Relaxed structures from a DFT study of a Ga vacancy near the interface of pseudomorphic Al0.5Ga0.5N on GaN(0001)

They can include metastable forms and reference structures, such as a clean host or a free molecule. Learned potentials proposed many of the starting structures, and made any amorphous part.

A periodic cell (Al40Ga119N160, charge -1), relaxed in r2SCAN:
319
Lattice="12.7344 0 0 0 11.0283 0 0 0 25.6158" pbc="T T T"
N 3.173 1.65 0.616
N 1.409 4.687 0.621
N 6.374 1.834 0.731
N 9.546 1.832 0.686
N 12.723 1.833 0.729
N 7.969 4.59 0.69
N 11.122 4.589 0.733
N 4.937 4.685 0.686
N 9.552 7.35 0.734
N 3.186 7.362 0.732
N 6.381 7.372 0.691
N 12.725 7.361 0.689
N 1.577 10.098 0.735
N 4.785 10.103 0.69
N 7.965 10.112 0.732
N 11.133 10.107 0.686
Ga 4.755 0.942 1.344
Ga 11.135 0.915 1.342
Ga 9.542 3.662 1.35
Ga 1.603 6.413 1.347
Ga 7.949 6.424 1.341
Ga 11.154 6.429 1.35
Ga 3.189 9.204 1.349
Ga 6.365 9.193 1.347
Ga 12.723 9.189 1.347
Ga 1.604 0.944 1.355
Ga 7.96 0.921 1.355
Ga 0.024 3.67 1.36
Ga 6.353 3.665 1.369
Ga 4.773 6.431 1.362
Ga 9.554 9.19 1.354
N 1.588 0.919 3.312
N 4.781 0.917 3.305
N 7.962 0.921 3.313
N 11.139 0.919 3.304
N 6.381 3.676 3.319
N 9.55 3.673 3.308
N 12.73 3.676 3.314
N 1.59 6.445 3.306
N 4.784 6.449 3.316
N 7.96 6.432 3.304
N 11.145 6.434 3.309
N 3.186 9.196 3.309
N 6.37 9.194 3.308
N 9.553 9.192 3.311
N 12.728 9.192 3.307
N 3.193 3.688 3.495
Ga 0.004 1.841 3.935
Ga 6.363 1.84 3.938
Ga 9.552 1.839 3.941
Ga 3.187 1.857 3.907
Ga 1.606 4.595 3.911
Ga 4.772 4.598 3.918
Ga 7.962 4.596 3.941
Ga 11.146 4.594 3.934
Ga 0.004 7.354 3.936
Ga 3.185 7.354 3.934
Ga 6.371 7.357 3.939
Ga 9.552 7.351 3.933
Ga 1.592 10.114 3.931
Ga 4.777 10.115 3.935
Ga 7.959 10.112 3.937
Ga 11.143 10.112 3.939
N -0.001 1.839 5.899
N 3.185 1.824 5.904
N 6.37 1.84 5.902
N 9.552 1.84 5.901
N 1.578 4.607 5.906
N 4.797 4.609 5.912
N 7.966 4.598 5.901
N 11.141 4.597 5.897
N 3.185 7.356 5.899
N 6.374 7.359 5.9
N 9.553 7.354 5.896
N 12.732 7.357 5.898
N 1.591 10.108 5.896
N 4.779 10.109 5.899
N 7.962 10.112 5.898
N 11.142 10.112 5.9
Ga 1.594 0.92 6.522
Ga 4.775 0.92 6.524
Ga 7.959 0.922 6.528
Ga 11.145 0.922 6.527
Ga 0.001 3.68 6.524
Ga 3.187 3.68 6.483
Ga 6.371 3.68 6.528
Ga 9.553 3.679 6.527
Ga 1.592 6.436 6.524
Ga 4.779 6.438 6.527
Ga 7.961 6.435 6.526
Ga 11.144 6.434 6.524
Ga 0.001 9.193 6.524
Ga 3.184 9.193 6.523
Ga 6.369 9.194 6.526
Ga 9.552 9.191 6.526
N 1.589 0.92 8.489
N 4.778 0.92 8.487
N 7.96 0.92 8.49
N 11.142 0.92 8.487
N 3.185 3.679 8.469
N 6.371 3.676 8.493
N 9.552 3.678 8.488
N 12.732 3.677 8.49
N 1.592 6.438 8.487
N 4.776 6.439 8.492
N 7.96 6.435 8.487
N 11.142 6.435 8.488
N 0 9.192 8.486
N 3.184 9.194 8.488
N 6.369 9.193 8.487
N 9.551 9.191 8.489
Ga -0.001 1.839 9.116
Ga 3.185 1.845 9.104
Ga 6.367 1.839 9.117
Ga 9.552 1.84 9.116
Ga 1.597 4.596 9.104
Ga 4.771 4.595 9.107
Ga 7.961 4.597 9.116
Ga 11.143 4.596 9.117
Ga 0.002 7.355 9.114
Ga 3.183 7.355 9.116
Ga 6.369 7.355 9.115
Ga 9.55 7.353 9.117
Ga 1.591 10.111 9.116
Ga 4.777 10.112 9.114
Ga 7.958 10.11 9.118
Ga 11.144 10.111 9.114
N 3.185 1.841 11.067
N 6.365 1.837 11.079
N 9.552 1.84 11.074
N 12.731 1.838 11.078
N 1.594 4.597 11.067
N 4.772 4.595 11.073
N 7.961 4.598 11.074
N 11.139 4.595 11.079
N 0.001 7.355 11.073
N 3.18 7.353 11.078
N 6.37 7.355 11.074
N 9.548 7.352 11.079
N 1.589 10.109 11.078
N 4.777 10.111 11.073
N 7.956 10.109 11.079
N 11.144 10.112 11.073
Ga 1.594 0.922 11.699
Ga 4.771 0.92 11.71
Ga 7.96 0.921 11.703
Ga 11.14 0.919 11.713
Ga 0.002 3.679 11.7
Ga 3.181 3.676 11.708
Ga 6.367 3.679 11.7
Ga 9.548 3.676 11.714
Ga 1.589 6.432 11.71
Ga 4.776 6.434 11.7
Ga 7.957 6.433 11.714
Ga 11.143 6.435 11.703
Ga 3.184 9.192 11.702
Ga 6.364 9.19 11.713
Ga 9.552 9.192 11.703
Ga 12.732 9.19 11.713
N 1.622 0.938 13.655
N 4.743 0.902 13.679
N 7.989 0.938 13.657
N 11.11 0.901 13.681
N 0.03 3.695 13.655
N 3.151 3.659 13.678
N 6.397 3.696 13.655
N 9.518 3.659 13.681
N 1.559 6.416 13.678
N 7.927 6.416 13.681
N 4.806 6.452 13.655
N 11.172 6.452 13.657
N 3.214 9.21 13.656
N 6.335 9.173 13.681
N 9.581 9.209 13.657
N 12.701 9.173 13.68
Ga 0 1.84 14.272
Al 3.182 1.839 14.259
Ga 6.367 1.84 14.272
Al 9.55 1.839 14.261
Al 1.591 4.596 14.259
Ga 4.775 4.597 14.271
Al 7.957 4.596 14.261
Ga 11.143 4.596 14.273
Al -0.001 7.353 14.261
Ga 3.184 7.353 14.271
Al 6.366 7.353 14.261
Ga 9.55 7.354 14.274
Ga 1.592 10.111 14.272
Al 4.774 10.11 14.26
Ga 7.959 10.111 14.274
Al 11.141 10.11 14.262
N 3.148 1.819 16.153
N 9.515 1.819 16.155
N 0.027 1.855 16.23
N 6.395 1.856 16.23
N 1.556 4.576 16.153
N 4.803 4.613 16.229
N 7.924 4.577 16.155
N 11.17 4.613 16.23
N 6.332 7.333 16.155
N 12.699 7.333 16.155
N 3.211 7.37 16.229
N 9.578 7.37 16.232
N 1.619 10.127 16.229
N 4.741 10.09 16.154
N 7.987 10.126 16.231
N 11.107 10.09 16.156
Al 1.594 0.922 16.796
Ga 4.765 0.915 16.802
Al 7.961 0.922 16.798
Ga 11.132 0.914 16.802
Al 0.002 3.679 16.796
Ga 3.173 3.672 16.801
Al 6.369 3.679 16.797
Ga 9.54 3.672 16.803
Ga 1.582 6.429 16.802
Al 4.778 6.436 16.797
Ga 7.949 6.429 16.804
Al 11.145 6.436 16.798
Al 3.186 9.193 16.796
Ga 6.357 9.186 16.803
Al 9.553 9.193 16.8
Ga 12.724 9.186 16.803
N 1.624 0.939 18.686
N 7.992 0.938 18.689
N 0.031 3.697 18.687
N 6.399 3.697 18.687
N 4.808 6.454 18.687
N 11.174 6.454 18.689
N 3.216 9.211 18.686
N 9.582 9.21 18.692
N 4.74 0.9 18.757
N 11.106 0.899 18.758
N 3.148 3.658 18.755
N 9.515 3.657 18.759
N 1.557 6.415 18.757
N 7.924 6.414 18.76
N 6.332 9.171 18.759
N 12.698 9.171 18.758
Ga 0.004 1.841 19.33
Al 3.176 1.836 19.33
Ga 6.373 1.843 19.332
Al 9.543 1.835 19.334
Al 1.584 4.592 19.331
Ga 4.78 4.6 19.334
Al 7.951 4.592 19.334
Ga 11.146 4.6 19.334
Al 6.359 7.349 19.335
Al 12.726 7.349 19.333
Ga 3.189 7.358 19.333
Ga 9.555 7.356 19.338
Ga 1.597 10.113 19.333
Al 4.767 10.106 19.332
Ga 7.963 10.113 19.337
Al 11.135 10.106 19.335
N 3.144 1.817 21.215
N 9.511 1.816 21.222
N 1.552 4.574 21.216
N 7.92 4.574 21.222
N 6.329 7.331 21.223
N 12.693 7.332 21.22
N 4.736 10.087 21.219
N 11.103 10.087 21.224
N 0.024 1.854 21.282
N 6.398 1.856 21.285
N 4.803 4.614 21.287
N 11.168 4.613 21.289
N 3.213 7.373 21.287
N 9.578 7.369 21.296
N 1.619 10.125 21.288
N 7.987 10.126 21.294
Al 1.591 0.922 21.86
Ga 4.764 0.914 21.863
Al 7.959 0.922 21.87
Ga 11.13 0.913 21.869
Al 0 3.676 21.86
Ga 3.171 3.671 21.87
Al 6.365 3.678 21.868
Ga 9.537 3.67 21.871
Ga 1.581 6.429 21.864
Al 4.775 6.435 21.87
Ga 7.944 6.426 21.872
Al 11.145 6.434 21.871
Al 3.185 9.194 21.871
Ga 6.352 9.184 21.872
Al 9.552 9.191 21.871
Ga 12.723 9.183 21.872
N 1.613 0.939 23.741
N 0.025 3.687 23.742
N 4.745 0.901 23.805
N 7.992 0.937 23.761
N 11.101 0.895 23.823
N 3.143 3.656 23.817
N 6.399 3.691 23.752
N 9.51 3.654 23.824
N 1.559 6.42 23.807
N 7.919 6.41 23.827
N 11.178 6.45 23.763
N 4.804 6.458 23.754
N 3.216 9.218 23.762
N 6.328 9.17 23.825
N 9.583 9.207 23.763
N 12.696 9.168 23.825
Ga 0.004 1.841 24.394
Al 3.173 1.838 24.409
Ga 6.364 1.843 24.396
Al 9.543 1.834 24.404
Al 1.583 4.589 24.407
Ga 4.76 4.588 24.422
Al 7.943 4.588 24.407
Ga 11.151 4.59 24.399
Al 0.002 7.344 24.408
Al 6.354 7.347 24.41
Ga 9.553 7.349 24.398
Ga 3.186 7.355 24.396
Ga 1.594 10.122 24.402
Al 4.767 10.118 24.41
Ga 7.959 10.111 24.397
Al 11.137 10.104 24.404

A periodic cell (Al40Ga119N160, charge +1), relaxed in r2SCAN:
319
Lattice="12.7344 0 0 0 11.0283 0 0 0 25.6158" pbc="T T T"
N 3.968 2.483 0.388
N 4.595 3.557 0.435
N 1.469 4.668 0.586
N 6.532 1.733 0.719
N 9.576 1.841 0.669
N 12.733 1.863 0.707
N 7.88 4.58 0.682
N 11.104 4.585 0.726
N 6.349 7.348 0.679
N 9.538 7.327 0.724
N 3.158 7.388 0.712
N 12.721 7.375 0.677
N 1.594 10.14 0.714
N 7.992 10.069 0.716
N 11.14 10.117 0.683
N 4.76 10.154 0.682
Ga 11.118 0.923 1.346
Ga 0.055 3.733 1.343
Ga 9.536 3.673 1.344
Ga 1.571 6.364 1.333
Ga 11.152 6.418 1.342
Ga 6.387 9.228 1.346
Ga 12.697 9.157 1.35
Ga 4.933 0.923 1.395
Ga 8.071 0.858 1.376
Ga 6.44 3.521 1.408
Ga 7.949 6.41 1.356
Ga 3.171 9.246 1.372
Ga 9.576 9.156 1.357
Ga 1.297 0.794 1.493
Ga 4.745 6.773 1.478
N 1.596 0.913 3.331
N 4.789 0.913 3.304
N 7.984 0.903 3.32
N 11.154 0.92 3.299
N 0 3.68 3.3
N 6.374 3.662 3.312
N 9.542 3.671 3.298
N 1.587 6.434 3.293
N 4.782 6.435 3.314
N 7.957 6.427 3.302
N 11.146 6.432 3.298
N 0.006 9.194 3.3
N 3.191 9.188 3.31
N 6.369 9.185 3.294
N 9.563 9.183 3.307
N 3.195 3.67 3.376
Ga 3.203 1.898 3.931
Ga 4.733 4.549 3.928
Ga 1.639 4.568 3.903
Ga 11.15 4.593 3.934
Ga 0.004 7.34 3.941
Ga 9.562 7.343 3.944
Ga 6.388 1.823 3.972
Ga 9.564 1.841 3.959
Ga 12.723 1.874 3.971
Ga 7.964 4.592 3.956
Ga 3.148 7.341 3.966
Ga 6.392 7.352 3.972
Ga 1.597 10.087 3.978
Ga 4.78 10.105 3.961
Ga 7.974 10.096 3.956
Ga 11.149 10.11 3.952
N 0.004 1.837 5.907
N 3.188 1.815 5.904
N 6.374 1.833 5.907
N 9.557 1.837 5.904
N 1.582 4.602 5.899
N 4.797 4.604 5.902
N 7.963 4.592 5.9
N 11.141 4.593 5.891
N 9.552 7.349 5.894
N 0 7.354 5.894
N 3.186 7.351 5.902
N 6.372 7.354 5.904
N 1.594 10.103 5.909
N 4.781 10.104 5.901
N 7.963 10.104 5.901
N 11.145 10.11 5.899
Ga 1.6 0.92 6.544
Ga 4.773 0.917 6.545
Ga 7.967 0.915 6.545
Ga 11.148 0.918 6.545
Ga 0.006 3.687 6.536
Ga 3.184 3.677 6.498
Ga 6.368 3.68 6.544
Ga 9.557 3.677 6.539
Ga 1.587 6.423 6.536
Ga 4.779 6.426 6.543
Ga 7.965 6.429 6.542
Ga 11.145 6.428 6.533
Ga 3.189 9.186 6.548
Ga 6.372 9.19 6.547
Ga 9.556 9.185 6.54
Ga 12.732 9.184 6.542
N 1.59 0.918 8.495
N 4.779 0.917 8.493
N 7.961 0.917 8.494
N 11.143 0.918 8.492
N 3.185 3.675 8.472
N 6.37 3.674 8.495
N 9.551 3.676 8.489
N 12.732 3.676 8.492
N 1.592 6.436 8.489
N 4.776 6.436 8.495
N 7.959 6.433 8.489
N 11.142 6.432 8.488
N 0 9.19 8.49
N 3.185 9.191 8.495
N 6.369 9.19 8.493
N 9.552 9.189 8.491
Ga -0.001 1.839 9.128
Ga 3.186 1.844 9.118
Ga 6.368 1.836 9.13
Ga 9.553 1.839 9.127
Ga 1.597 4.593 9.115
Ga 4.771 4.591 9.12
Ga 7.961 4.594 9.127
Ga 11.143 4.594 9.127
Ga 9.551 7.35 9.127
Ga 0.001 7.351 9.125
Ga 3.182 7.35 9.129
Ga 6.368 7.352 9.128
Ga 1.59 10.109 9.13
Ga 4.778 10.11 9.13
Ga 7.96 10.107 9.13
Ga 11.144 10.109 9.127
N 3.185 1.841 11.074
N 6.364 1.837 11.085
N 9.551 1.84 11.078
N 12.73 1.838 11.084
N 1.593 4.597 11.072
N 4.771 4.595 11.079
N 7.96 4.598 11.078
N 11.138 4.595 11.083
N 0 7.355 11.077
N 3.18 7.352 11.084
N 6.368 7.355 11.079
N 9.547 7.352 11.082
N 1.588 10.109 11.084
N 4.777 10.111 11.081
N 7.955 10.109 11.084
N 11.143 10.111 11.078
Ga 1.593 0.922 11.707
Ga 4.771 0.92 11.72
Ga 7.959 0.921 11.711
Ga 11.139 0.919 11.72
Ga 0.001 3.679 11.706
Ga 3.18 3.677 11.717
Ga 6.366 3.679 11.708
Ga 9.547 3.676 11.72
Ga 1.588 6.432 11.717
Ga 4.775 6.434 11.708
Ga 7.956 6.433 11.72
Ga 11.142 6.436 11.709
Ga 3.183 9.192 11.71
Ga 6.364 9.19 11.722
Ga 9.551 9.192 11.71
Ga 12.731 9.19 11.72
N 1.621 0.941 13.66
N 4.741 0.904 13.686
N 7.987 0.94 13.663
N 11.107 0.904 13.685
N 0.028 3.698 13.66
N 3.149 3.661 13.685
N 6.395 3.697 13.662
N 9.515 3.661 13.685
N 1.557 6.419 13.684
N 7.925 6.418 13.685
N 4.804 6.454 13.661
N 11.17 6.455 13.66
N 3.212 9.212 13.662
N 6.333 9.175 13.687
N 9.579 9.211 13.662
N 12.7 9.176 13.684
Al 3.181 1.842 14.262
Ga 6.366 1.842 14.274
Al 9.548 1.841 14.263
Ga 12.732 1.841 14.271
Al 1.588 4.599 14.261
Ga 4.773 4.599 14.274
Al 7.955 4.599 14.263
Ga 11.139 4.6 14.271
Ga 3.182 7.357 14.272
Al 6.364 7.356 14.264
Ga 9.548 7.356 14.276
Al 12.73 7.357 14.261
Ga 1.59 10.113 14.274
Al 4.773 10.113 14.264
Ga 7.957 10.113 14.277
Al 11.139 10.113 14.263
N 3.147 1.823 16.16
N 9.513 1.823 16.16
N 0.024 1.858 16.23
N 6.393 1.859 16.236
N 1.553 4.582 16.159
N 4.8 4.618 16.236
N 7.92 4.582 16.159
N 11.164 4.618 16.23
N 6.33 7.338 16.16
N 12.694 7.34 16.156
N 3.21 7.377 16.233
N 9.573 7.374 16.235
N 1.617 10.131 16.234
N 4.739 10.094 16.162
N 7.984 10.13 16.237
N 11.104 10.095 16.16
Al 1.589 0.925 16.79
Ga 4.765 0.918 16.796
Al 7.96 0.925 16.795
Ga 11.13 0.919 16.797
Ga 3.17 3.677 16.793
Al 6.368 3.683 16.791
Ga 9.537 3.676 16.796
Al 12.728 3.682 16.785
Ga 1.578 6.44 16.789
Al 4.775 6.443 16.792
Ga 7.946 6.433 16.8
Al 11.14 6.441 16.791
Al 3.182 9.199 16.795
Ga 6.355 9.189 16.8
Al 9.55 9.196 16.796
Ga 12.721 9.192 16.797
N 1.62 0.944 18.687
N 7.991 0.942 18.693
N 0.017 3.699 18.677
N 6.398 3.701 18.689
N 1.551 6.433 18.748
N 4.805 6.464 18.69
N 11.168 6.46 18.687
N 3.212 9.22 18.694
N 9.58 9.214 18.693
N 4.74 0.905 18.761
N 11.105 0.906 18.76
N 3.142 3.666 18.761
N 9.508 3.663 18.758
N 7.918 6.42 18.766
N 6.33 9.176 18.766
N 12.696 9.182 18.761
Ga 0 1.848 19.317
Al 3.173 1.837 19.309
Ga 6.374 1.846 19.316
Al 9.543 1.843 19.322
Al 1.563 4.61 19.29
Ga 4.781 4.61 19.306
Al 7.949 4.598 19.325
Ga 11.137 4.607 19.318
Ga 3.183 7.365 19.319
Al 6.357 7.356 19.329
Ga 9.552 7.361 19.326
Al 12.718 7.361 19.318
Ga 1.591 10.121 19.325
Al 4.767 10.111 19.323
Ga 7.963 10.115 19.324
Al 11.132 10.114 19.324
N 3.144 1.82 21.21
N 9.515 1.825 21.218
N 1.511 4.604 21.171
N 7.911 4.579 21.224
N 6.321 7.338 21.233
N 12.681 7.347 21.212
N 4.737 10.097 21.225
N 11.1 10.096 21.221
N 0.029 1.861 21.286
N 6.402 1.858 21.288
N 4.802 4.624 21.278
N 11.152 4.623 21.281
N 3.211 7.381 21.289
N 9.57 7.373 21.294
N 1.617 10.139 21.3
N 7.986 10.126 21.293
Ga 3.126 3.708 21.742
Al 1.59 0.934 21.847
Ga 4.773 0.922 21.828
Al 7.971 0.92 21.845
Al 6.364 3.678 21.839
Al 12.715 3.691 21.836
Ga 1.564 6.446 21.836
Al 4.767 6.443 21.845
Ga 11.131 0.919 21.85
Ga 9.532 3.678 21.858
Ga 7.944 6.431 21.857
Al 11.137 6.441 21.856
Al 3.181 9.202 21.854
Ga 6.355 9.192 21.857
Al 9.553 9.193 21.857
Ga 12.715 9.192 21.854
N 8.017 0.924 23.741
N 3.057 3.718 23.663
N 12.732 3.7 23.721
N 4.746 0.926 23.818
N 11.116 0.904 23.816
N 1.653 0.977 23.782
N 6.372 3.685 23.757
N 9.488 3.661 23.823
N 4.789 6.435 23.782
N 7.906 6.413 23.827
N 1.543 6.452 23.783
N 11.171 6.458 23.755
N 3.218 9.228 23.76
N 6.319 9.173 23.831
N 9.591 9.205 23.756
N 12.702 9.191 23.821
Al 3.2 1.955 24.209
Ga 4.681 4.554 24.222
Ga 6.42 1.816 24.375
Al 9.558 1.841 24.384
Ga -0.001 1.871 24.363
Al 1.531 4.63 24.392
Al 7.927 4.593 24.392
Ga 11.134 4.601 24.394
Al 6.351 7.346 24.384
Ga 9.552 7.348 24.386
Ga 3.156 7.364 24.366
Al 12.724 7.36 24.396
Ga 1.594 10.133 24.362
Al 4.764 10.129 24.387
Ga 7.975 10.1 24.376
Al 11.139 10.115 24.393

A periodic cell (Al40Ga119N160, charge +1), relaxed in r2SCAN:
319
Lattice="12.7344 0 0 0 11.0283 0 0 0 25.6158" pbc="T T T"
N 3.184 2.186 0.632
N 1.887 4.431 0.633
N 0.004 1.843 0.716
N 6.366 1.84 0.716
N 9.548 1.828 0.683
N 4.468 4.425 0.683
N 7.889 4.58 0.693
N 11.206 4.582 0.736
N 0.058 7.308 0.691
N 6.299 7.303 0.692
N 9.551 7.331 0.73
N 3.183 7.375 0.718
N 7.945 10.09 0.73
N 11.155 10.09 0.685
N 1.625 10.192 0.731
N 4.741 10.186 0.687
N 3.177 3.678 1.154
Ga 7.958 0.911 1.348
Ga 11.143 0.907 1.336
Ga 4.748 1.015 1.344
Ga 9.544 3.667 1.333
Ga 1.661 6.373 1.344
Ga 7.931 6.425 1.339
Ga 0.031 9.193 1.334
Ga 6.323 9.189 1.335
Ga 9.555 9.18 1.348
Ga 1.621 1.025 1.355
Ga 6.281 3.649 1.357
Ga 0.091 3.653 1.354
Ga 4.698 6.374 1.357
Ga 11.166 6.432 1.35
Ga 3.187 9.22 1.352
N 7.948 0.921 3.299
N 11.153 0.919 3.292
N 1.64 0.988 3.3
N 4.729 0.985 3.293
N 0.076 3.686 3.299
N 6.295 3.685 3.3
N 9.549 3.681 3.289
N 1.628 6.366 3.292
N 4.738 6.368 3.3
N 7.944 6.434 3.292
N 11.156 6.436 3.299
N 0.029 9.188 3.29
N 3.185 9.193 3.3
N 6.334 9.188 3.29
N 9.552 9.189 3.299
Ga 0.007 1.844 3.94
Ga 6.359 1.843 3.941
Ga 9.552 1.836 3.932
Ga 7.933 4.598 3.927
Ga 11.167 4.596 3.924
Ga 0.026 7.333 3.929
Ga 6.341 7.333 3.929
Ga 9.549 7.347 3.93
Ga 3.182 7.352 3.942
Ga 1.61 10.142 3.931
Ga 4.756 10.142 3.935
Ga 7.949 10.1 3.928
Ga 11.152 10.101 3.931
Ga 3.186 1.985 3.982
Ga 1.709 4.531 3.981
Ga 4.659 4.529 3.982
N 0 1.84 5.888
N 6.365 1.84 5.888
N 9.55 1.837 5.883
N 3.183 1.852 5.929
N 1.6 4.594 5.927
N 4.767 4.594 5.928
N 7.952 4.592 5.878
N 11.148 4.592 5.876
N 9.55 7.348 5.882
N 0.009 7.351 5.88
N 3.183 7.359 5.89
N 6.357 7.351 5.88
N 1.593 10.123 5.881
N 4.772 10.123 5.884
N 7.955 10.107 5.88
N 11.145 10.107 5.882
Ga 1.589 0.924 6.54
Ga 4.777 0.924 6.541
Ga 7.959 0.917 6.525
Ga 11.142 0.917 6.524
Ga 6.368 3.675 6.539
Ga 9.55 3.677 6.517
Ga 12.732 3.676 6.538
Ga 1.594 6.438 6.539
Ga 4.772 6.439 6.54
Ga 7.954 6.433 6.52
Ga 11.145 6.432 6.52
Ga 0.003 9.192 6.52
Ga 3.182 9.2 6.528
Ga 6.363 9.192 6.52
Ga 9.55 9.188 6.521
Ga 3.183 3.68 6.589
N 1.589 0.921 8.491
N 4.776 0.921 8.489
N 7.957 0.92 8.479
N 11.142 0.92 8.476
N 3.183 3.678 8.522
N 6.367 3.677 8.49
N 9.55 3.678 8.471
N 12.732 3.677 8.489
N 1.591 6.436 8.488
N 4.773 6.436 8.491
N 7.956 6.434 8.473
N 11.143 6.434 8.475
N 0 9.191 8.473
N 3.182 9.194 8.481
N 6.365 9.191 8.473
N 9.549 9.191 8.476
Ga 3.184 1.835 9.135
Ga 6.368 1.838 9.127
Ga 9.551 1.84 9.114
Ga 12.729 1.838 9.127
Ga 1.586 4.6 9.134
Ga 4.778 4.599 9.136
Ga 7.961 4.598 9.118
Ga 11.138 4.596 9.12
Ga 3.181 7.356 9.127
Ga 6.369 7.356 9.119
Ga 9.548 7.352 9.114
Ga 12.732 7.356 9.118
Ga 1.588 10.109 9.123
Ga 4.777 10.11 9.121
Ga 7.957 10.109 9.117
Ga 11.142 10.11 9.114
N 3.184 1.838 11.083
N 6.365 1.838 11.081
N 9.552 1.841 11.068
N 12.729 1.838 11.081
N 1.59 4.599 11.082
N 4.774 4.596 11.088
N 7.961 4.598 11.071
N 11.137 4.595 11.076
N -0.001 7.355 11.071
N 3.18 7.353 11.082
N 6.369 7.355 11.071
N 9.547 7.352 11.071
N 1.587 10.108 11.078
N 4.777 10.111 11.073
N 7.955 10.109 11.073
N 11.143 10.111 11.067
Ga 1.59 0.92 11.711
Ga 4.774 0.918 11.722
Ga 7.961 0.92 11.706
Ga 11.137 0.918 11.717
Ga 3.18 3.677 11.722
Ga 6.37 3.678 11.711
Ga 9.547 3.676 11.717
Ga 12.731 3.678 11.711
Ga 1.587 6.436 11.721
Ga 4.777 6.438 11.711
Ga 7.957 6.434 11.716
Ga 11.141 6.436 11.706
Ga 3.183 9.194 11.709
Ga 6.366 9.191 11.718
Ga 9.551 9.191 11.704
Ga 12.729 9.191 11.717
N 1.621 0.938 13.663
N 4.744 0.902 13.686
N 7.991 0.938 13.659
N 11.109 0.901 13.682
N 0.028 3.696 13.662
N 3.151 3.66 13.687
N 6.399 3.696 13.662
N 9.518 3.659 13.682
N 1.558 6.418 13.686
N 7.928 6.417 13.682
N 4.806 6.455 13.662
N 11.172 6.453 13.658
N 3.214 9.211 13.661
N 6.336 9.174 13.683
N 9.581 9.209 13.657
N 12.7 9.174 13.683
Al 3.183 1.839 14.265
Ga 6.37 1.839 14.276
Al 9.55 1.839 14.265
Ga 12.732 1.839 14.276
Al 1.589 4.597 14.265
Ga 4.777 4.598 14.277
Al 7.96 4.597 14.265
Ga 11.141 4.598 14.277
Ga 3.184 7.356 14.277
Al 6.368 7.354 14.265
Ga 9.551 7.355 14.277
Al 12.731 7.354 14.265
Ga 1.591 10.11 14.277
Al 4.775 10.11 14.265
Ga 7.96 10.111 14.277
Al 11.14 10.11 14.265
N 3.149 1.819 16.162
N 9.517 1.821 16.163
N 0.026 1.856 16.236
N 6.398 1.856 16.236
N 1.556 4.578 16.162
N 4.805 4.614 16.237
N 7.927 4.579 16.161
N 11.169 4.615 16.237
N 6.335 7.335 16.161
N 12.697 7.335 16.161
N 3.212 7.372 16.236
N 9.579 7.371 16.238
N 1.619 10.126 16.236
N 4.742 10.09 16.161
N 7.988 10.128 16.238
N 11.107 10.091 16.162
Al 1.592 0.921 16.795
Ga 4.769 0.914 16.799
Al 7.963 0.922 16.802
Ga 11.132 0.915 16.805
Al -0.001 3.679 16.795
Ga 3.174 3.673 16.798
Al 6.374 3.679 16.796
Ga 9.542 3.673 16.805
Ga 1.581 6.433 16.799
Al 4.78 6.44 16.795
Ga 7.951 6.43 16.805
Al 11.144 6.437 16.801
Al 3.186 9.195 16.799
Ga 6.36 9.187 16.804
Al 9.554 9.194 16.803
Ga 12.723 9.187 16.804
N 1.621 0.938 18.69
N 7.994 0.939 18.7
N 0.028 3.696 18.691
N 6.407 3.696 18.692
N 4.81 6.461 18.691
N 11.175 6.454 18.699
N 3.217 9.214 18.697
N 9.584 9.211 18.701
N 4.746 0.899 18.761
N 11.108 0.9 18.77
N 3.15 3.659 18.762
N 9.518 3.658 18.769
N 1.557 6.421 18.761
N 7.926 6.416 18.769
N 6.335 9.173 18.768
N 12.699 9.173 18.768
Ga 0.004 1.843 19.328
Al 3.178 1.829 19.311
Ga 6.375 1.843 19.328
Al 9.545 1.837 19.336
Al 1.579 4.598 19.312
Ga 4.789 4.605 19.31
Al 7.956 4.594 19.333
Ga 11.147 4.601 19.333
Ga 3.189 7.359 19.326
Al 6.363 7.353 19.332
Ga 9.556 7.357 19.336
Al 12.727 7.352 19.332
Ga 1.596 10.114 19.33
Al 4.771 10.107 19.33
Ga 7.965 10.114 19.336
Al 11.136 10.107 19.336
N 3.146 1.807 21.202
N 9.514 1.82 21.234
N 1.544 4.582 21.203
N 7.924 4.576 21.232
N 6.33 7.335 21.231
N 12.697 7.334 21.231
N 4.739 10.09 21.229
N 11.107 10.088 21.234
N 0.029 1.858 21.298
N 6.397 1.857 21.298
N 4.815 4.62 21.272
N 11.171 4.614 21.303
N 3.213 7.372 21.297
N 9.58 7.37 21.304
N 1.62 10.129 21.299
N 7.987 10.126 21.305
Ga 4.764 0.916 21.848
Ga 3.175 3.674 21.768
Ga 1.581 6.429 21.849
Al 1.595 0.923 21.852
Al 7.962 0.921 21.865
Ga 11.132 0.913 21.862
Al 0.002 3.681 21.855
Al 6.369 3.681 21.853
Ga 9.54 3.674 21.87
Al 4.778 6.436 21.852
Ga 7.948 6.43 21.866
Al 11.146 6.437 21.868
Al 3.186 9.196 21.861
Ga 6.355 9.185 21.869
Al 9.553 9.192 21.868
Ga 12.726 9.185 21.867
N 3.15 3.66 23.699
N 4.727 0.916 23.824
N 7.991 0.938 23.765
N 11.111 0.898 23.828
N 1.638 0.956 23.759
N 0.05 3.702 23.763
N 6.385 3.701 23.761
N 9.514 3.662 23.842
N 1.566 6.398 23.825
N 4.8 6.441 23.759
N 7.916 6.414 23.833
N 11.184 6.455 23.769
N 3.218 9.216 23.762
N 6.318 9.169 23.84
N 9.586 9.209 23.768
N 12.712 9.168 23.838
Al 3.182 1.902 24.321
Al 1.643 4.567 24.322
Ga 4.729 4.572 24.323
Ga 0.005 1.843 24.377
Ga 6.37 1.842 24.377
Al 9.547 1.834 24.398
Al 7.938 4.594 24.401
Ga 11.159 4.598 24.39
Al 0.012 7.34 24.399
Al 6.346 7.34 24.4
Ga 3.187 7.361 24.376
Ga 9.554 7.351 24.39
Ga 1.604 10.131 24.387
Al 4.761 10.128 24.397
Ga 7.959 10.106 24.39
Al 11.144 10.102 24.399
